[r²SCAN] AlAuS2 in P4_2/m: hole mass (harmonic mean over directions) = 0.904 m_e, shear modulus (Hill average) = 7.77 GPa, Young's modulus (Hill average) = 19.18 GPa, elastic constant C11 = 16.16 GPa, elastic constant C12 = 0.60 GPa
[r²SCAN] TaCo2Al5 in I4/mmm, at 6 GPa: change in volume = -3.392 %
[HSE] monoclinic BaBiO3 in C2/m, [001] axis strained by +3%, remaining dimensions unchanged: calculated smallest direct gap = 2.018 eV, energy relative to the unstrained cell = 9.537 meV/atom, uniaxial stress, positive in tension = 6.042 GPa
[TM] B8P6SbAs in Amm2, -3.6% uniaxial strain along [001], other dimensions held: hole mass (harmonic mean over directions) = 0.393 m_e